When Na₂FeH₂F₈ (space group C2/m, monoclinic) is calculated with r2SCAN+U, the atomic volume is 10.9 Å³/atom. We ran r2SCAN+rVV10 on ordered Sr₂NI₀.₅Br₀.₅ (space group R3̄m, rhombohedral) and found that its atomic volume is 25.4 Å³/atom. We ran DFT (r2SCAN) on Sc2Ge (space group P4/nmm) and found that its average imaginary part of the interband relative permittivity (800–2500 nm) is 17. We ran DFT (r2SCAN) on Zr₆ON (space group P3̄1c, trigonal) and found that its average imaginary part of the interband relative permittivity (800–2500 nm) is 35. When Hg2Br3F (space group C2/m) is calculated with r2SCAN+rVV10 shifted to the HSE06 gap, the refractive index for 589 nm light polarised parallel to the b-axis is 1.93, the refractive index at 589 nm at 47° to the c axis is 1.94 and the RI at 589 nm (vibration direction 15° from a) is 2.21. When C₁₁H₁₁IN₄O (space group P1̄, triclinic) is calculated with r2SCAN+rVV10, the calculated minimum direct energy gap is 1.93 eV and the calculated band gap including spin-orbit coupling is 1.71 eV. When NiRh₂Al₃ (space group P4/mmm, tetragonal) is calculated with DFT (r2SCAN), the mean Bader basin volume V_Bader of Ni is 17.4 Å^3, the mean Bader basin volume V_Bader of Rh is 21.6 Å^3 and the mean Bader basin volume V_Bader of Al is 5.3 Å^3. When LiMgCd₆ (space group P6̄m2, hexagonal) is calculated with DFT (r2SCAN), the per-atom electron population of the occupied Cd(4d) states is 10 and the occupied Cd 4d band centre relative to E_F is -9.45 eV. When La2Ir2Al (space group Immm) is calculated with DFT (r2SCAN), the Ir–Al nearest-neighbor distance is 2.57 Å and the La–Ir nearest-neighbor distance is 3.11 Å. We ran DFT (r2SCAN) on TiCrAs (space group Pnma, orthorhombic) and found that its atomic volume is 14.9 Å³/atom. When C₁₀H₇F₃N₂O₂ (space group P2₁, monoclinic) is calculated with r2SCAN+rVV10, the effective mass of electrons along the crystallographic b axis is 12 m_0. We ran r2SCAN+rVV10 on C5H8O5Zn (space group P21/c) and found that its elastic constant C11 is 28.2 GPa, its elastic constant C12 is 12.9 GPa, its elastic constant C13 is 14.1 GPa, its elastic constant C22 is 81.6 GPa, its elastic constant C23 is 26.3 GPa and its elastic constant C33 is 44.7 GPa. When MgFe₂(PO₄)₂ (space group C2/c, monoclinic) is calculated with r2SCAN+U, the effective mass of electrons along the crystallographic b axis is 4.2 m_0, the conduction-band effective mass at 2° from the a axis is 11 m_0 and the m_e* (2° from c*) is 29 m_0. We ran DFT (r2SCAN) on ScMgSn₂ (space group I4/mmm, tetragonal) and found that its 400–700 nm absorption cross section per volume of a sphere in water in the small-particle limit is 9.8 μm²/μm³ and its 700–1350 nm absorption cross section per volume of a sphere in water in the small-particle limit is 4.7 μm²/μm³. When CaAg₂US₄ (space group Cm, monoclinic) is calculated with DFT (r2SCAN), the effective valence band density of states (300 K) is 2.5e+20 per cm³, the E(VB) − E(VB−1) in the spin channel of the valence-band maximum is 0.07 eV and the absolute energy difference between the majority- and minority-spin VBMs is 0.24 eV. When the 155Gd Mössbauer spectrum of GdBe13 (space group Fm-3c) is calculated with DFT (r2SCAN), the Gd IS (vs. SmPd₃ source) is 0.48 mm/s. When CdZn₂Cl₆ (space group C2/c, monoclinic) is calculated with hybrid DFT (HSE06), the calculated E_gap is 5.13 eV. When Cu₂Au₇Al₂ (space group C2/m, monoclinic) is calculated with DFT (r2SCAN), the reflectance (λ = 450 nm) is 52 %, the reflectance (λ = 550 nm) is 63 %, the reflectance (λ = 633 nm) is 76 % and the reflectance (λ = 650 nm) is 77 %. We ran r2SCAN+rVV10 on K₃AgNp₂Se₆ (space group C2/m, monoclinic) and found that its electric field gradient V_zz at Ag is 2.03 ×10²¹ V/m² and its η_Q(Ag) is 0.40. We ran DFT (r2SCAN) on Sc₄Ga₂O (space group P2₁/m, monoclinic) and found that its shear modulus G is 39.7 GPa, its Young's modulus (Y) is 101 GPa, its transverse contraction ratio is 0.28, its crystallographic density D_x is 4.11 g/cc, its modulus of hydrostatic compression is 75.5 GPa and its elastic anisotropy (universal index) is 2.1. When ScCo₂RuB (space group P4/mmm, tetragonal) is calculated with DFT (r2SCAN), the mean Bader basin volume V_Bader of Sc is 10.0 Å^3, the mean Bader basin volume V_Bader of Co is 13.2 Å^3, the mean Bader basin volume V_Bader of Ru is 17.9 Å^3 and the mean Bader basin volume V_Bader of B is 7.4 Å^3. We ran DFT (r2SCAN) on ScHfIrZn (space group F4̄3m, cubic) and found that its Hf–Ir nearest-neighbor distance is 2.83 Å, its Sc–Ir nearest-neighbor distance is 2.83 Å and its Sc–Zn nearest-neighbor distance is 2.83 Å. When K₂MnTe₂ (space group Ibam, orthorhombic) is calculated with r2SCAN+rVV10, the mean Bader basin volume V_Bader of K is 23.6 Å^3, the mean Bader basin volume V_Bader of Mn is 15.7 Å^3 and the mean Bader basin volume V_Bader of Te is 57.1 Å^3. When La₂RuAuC (space group P4/mmm, tetragonal) is calculated with DFT (r2SCAN), the plasma frequency is 4.68 eV, the root-mean-square Fermi velocity is 6.32 ×10⁵ m/s, the ρ_0 × λ is 14.6 ×10⁻¹⁶ Ω m², the minimum plasma energy ħω_p is 3.97 eV, the largest principal value of ω_p is 5.83 eV and the resistivity scaling figure of merit ρλ for the best axis is 9.89 ×10⁻¹⁶ Ω m².